DFT results

Compound & Symmetry & Theory & Result \\
\hline
UMn5P3 & Pnma & r2SCAN & mean Bader basin volume (U) 19.2 Å³; mean Bader basin volume (Mn) 11.1 Å³; mean Bader basin volume (P) 17.1 Å³ \\
Rb2TlNpF8 & I-4m2, no. 119 & r2SCAN & site moments (Np) 1.81 μB \\